DFT results

| Compound | Symmetry | Method | Calculated energy band gap [eV] | measured |
|---|---|---|---|---|
| SiO2 | Aea2 | DFT (PBE) | 5.48 | SiO2 (amorphous, fused silica): band gap 9.0 eV (298 K) |
| Li2La2Ti3O10 | I4/mmm | hybrid DFT (HSE06) | 3.61 | band gap 3.64 eV (powder) |